At the r2SCAN-D4//rev-vdW-DF2 level, solid Os(C16H20) (C16H20 has SMILES CC(C)(c1ccc[cH-]1)C(C)(C)c1ccc[cH-]1) (molecular solid in P21/c, primitive cell of 12 formula units, assumed to pack like the corresponding ruthenium compound) (remark: the same calculation in rev-vdW-DF2 missed its lab check on differences between like compounds) shows a static sublimation energy (no vibrations) of 101.6 kJ/mol, a sublimation enthalpy at 298 K (estimated as the static energy minus 2RT) of 96.6 kJ/mol and a D4 dispersion part of the static sublimation energy of 66.1 kJ/mol.
According to harmonic transition-state theory on r2SCAN+rVV10//rev-vdW-DF2, bond cleavage in Si3H8* giving SiH3SiHSiH3* + H* on Si-terminated C54-TiSi2(111) after preadsorption of 8.8 Br atoms nm⁻² (A = 1.36 nm²) (remark: the same calculation in rev-vdW-DF2 missed its lab check on clean surfaces' barriers; the layer has a lower arrangement that the search missed; the surface itself rearranges; counts from the reactant's rearranged layer; the top may be too high, as its layer is in a higher form than the reactant's; the search may have missed a lower arrangement of the layer; may include a further rebuilding of the surface; the layer is metastable) has a log10 of the reaction probability per collision from the gas (300 °C, if the layer doesn't block it) of -21.4.
At the ωB97M-V/SMD//B3LYP-D4 with 12 explicit outer waters plus a DLPNO-CCSD(T) correction found without them level, the aqueous-phase complexation reaction TaO(OH)3(H2O)2 + C7H6O3 ⇌ Ta(C7H4O3)(OH)3(H2O) + 2 H2O (ligand, in any protonation state: salicylate) (remark: not checked against measurements, and ωB97M-V/SMD's mean absolute error on binding constants is 2.5 log units) shows a log10 of the equilibrium constant at 25 °C of 4.2.
At the r2SCAN level, Zn at the Σ9 (221)[1-10] symmetric tilt grain boundary in fcc Rh (one solute atom per 0.87 nm²) (remark: only its sign was checked against measurements; the host has moments that may be an artifact) shows a Rice-Wang change in the work of separation per solute atom (negative if embrittling) (solute left where the cleavage finds it) of -0.42 eV and a change in the work of separation per area (solute left where the cleavage finds it) of -0.08 J/m².
According to HSE06 on r2SCAN geometries, an In atom (with a share of the trapped electrons; neighbours O at 2.09, 2.13 and 2.20 Å; nearest metal In at 2.93 Å; 4.35 Å from the defect) at an O vacancy holding one H (charge -1; as H on metal; the missing O was bonded to 2 In and 1 Ga; nearest metals Ga at 1.9 Å, In at 2.3 Å, In at 2.3 Å, In at 3.3 Å and In at 3.5 Å) in a-In–Ga–Zn–O with cation ratio In:Ga:Zn = 3:2:1 (remark: such values missed their lab check, which had only other elements; a learned potential made the glass; it may ionize in a larger cell; metals trap two of the electrons, and in HSE06 such forms are almost never as stable as charge +1) has a quadrupole coupling C_Q of ¹¹⁵In of -372 MHz and a field-gradient asymmetry η of 0.48.
At the TASK on r2SCAN+rVV10 geometries level, a polar Pca2_1 ZrO2(001) slab between the (110) faces of two tungsten electrodes shorted together (8 cation planes thick, bcc W strained to fit the film, abrupt single-domain model, polarization counted from cubic fluorite, with 1 O added for each outermost cation at its top interface, polarized toward the top interface) (remark: not checked against measurements) shows an out-of-plane electric field in the film (negative if it opposes the polarization) of -1.2 MV/cm.
According to DD-r2SCAN, Re on Ti's site in tetragonal SrTiO3 (I4/mcm) (net spin 1 μB at charge +2 and 2 μB at charge +1) (remark: depends on the cell's size; may include a distortion of the host itself; such values missed their lab check) has a relaxation energy (charge +2, from the geometry of charge +1) of 0.94 eV, a Huang Rhys factor (charge +2, from the geometry of charge +1) of 23, an effective phonon energy (charge +2, along the +2/+1 configuration coordinate) of 31 meV, a relaxation energy (charge +1, from the geometry of charge +2) of 0.93 eV, a Huang Rhys factor (charge +1, from the geometry of charge +2) of 23 and an effective phonon energy (charge +1, along the +2/+1 configuration coordinate) of 32 meV.
At the r2SCAN with semicore states level, an O atom (bonded to 2 In and 2 Ga at 2.00 to 2.30 Å) in amorphous In-Ga-Zn oxide (In:Ga:Zn = 1:2:1) (defect-free, quenched sample 8) (remark: such values missed their lab check; a learned potential made the glass) shows a quadrupole coupling C_Q of ¹⁷O of 2.73 MHz.
According to r2SCAN with semicore states, an O atom (bonded to 3 Ga at 1.83 to 1.92 Å) in amorphous In-Ga oxide (In:Ga = 1:2) (defect-free, quenched sample 5) (remark: such values missed their lab check; a learned potential made the glass) has a quadrupole coupling C_Q of ¹⁷O of 4.95 MHz.
According to r2SCAN with semicore states, an O atom (bonded to 1 In and 2 Ga at 1.83 to 2.16 Å) (the higher in coupling of 2 such) in amorphous In-Ga oxide (In:Ga = 1:1) (defect-free, quenched sample 6) (remark: such values missed their lab check; a learned potential made the glass) has a quadrupole coupling C_Q of ¹⁷O of 5.68 MHz.
At the r2SCAN+rVV10 level, a bilayer of H-MoSTe (Te-Mo-S from the bottom) on H-MoSTe (S-Mo-Te from the bottom) midway between AbA BaB and AbA CbC stacking (stacking sequence read from the bottom up, capital letters denote anions) (remark: not checked against measurements) shows an energy relative to AbA BaB stacking of 32.97 meV per unit cell and an interlayer spacing between the facing atomic planes of 3.851 Å.
At the r2SCAN level, sigma-9 (114)[1-10] symmetric tilt grain boundary in bcc Mo containing V (solute swapped for a Mo atom 1.9 Å from the plane of the boundary, one per 0.84 nm² of boundary area) (remark: this method missed its lab check) shows a segregation energy from a substitutional site in bulk Mo (negative if bound) of 0.18 eV.
According to RPBE//r2SCAN+rVV10, the reaction SiH4(g) + NH2* → NH(SiH3)* + H2(g) (exchange with a surface group; the molecule's Si atom gives one of its own H atoms to the leaving group, and takes the surface's) at a surface Ga atom on GaN (10-10) surface, otherwise clean (neighbouring N atom carrying H, lateral cell area 1.32 nm²) (remark: not checked against measurements; a higher saddle may lie on the way; the reference surface relaxed to a lower form; the saddle covers only a later part of the step; the surface rearranged as it relaxed) has an activation barrier (from the start of the path) of 2.36 eV and a transition-state energy (relative to the separated reactants) of 1.07 eV.
At the B2GP-PLYP-D3(BJ)//ωB97X-D3(BJ) level, the gas-phase dissociative ionization e⁻ + Mg(OH)(dmap) → Mg(OH) + dmap⁺ (rearranged) + 2 e⁻ (dmap: 1-dimethylamino-2-propoxo) (remark: not checked against measurements) shows a thermochemical threshold energy at 0 K of 9.16 eV.
At the transition-state theory with Eckart tunneling on ωB97M-V//ωB97X-D3(BJ) level, the vapor-phase ligand metathesis of RuCl4 with SiH(CH3)3 giving RuHCl3 and SiCl(CH3)3 (remark: not checked against measurements; a ground state's spin is unsure) shows a log10 of the reaction probability per collision (100 °C, high-pressure limit) of -8.9, a log10 of the reaction probability per collision (200 °C, high-pressure limit) of -8.2, a log10 of the reaction probability per collision (300 °C, high-pressure limit) of -7.7 and a log10 of the reaction probability per collision (400 °C, high-pressure limit) of -7.3.
At the PBEsol ΔSCF on r2SCAN+rVV10 geometries level, an O atom (bonded to 2 Si of the surface; O-surface Si 1.62 to 1.63 Å) of reacted O3 (split into 2 × O (on Si) and O (on Ge and Si)) on chlorine-passivated Si0.5Ge0.5(100)-2×1 surface (one Cl on each dimer atom) (adsorbate coverage of 0.82 per nm²) (remark: one random arrangement of the alloy; other products may be lower) shows a core-level O 1s binding energy (from the vacuum level of the adsorbate-free surface, calibrated to one measured line) of 537.11 eV.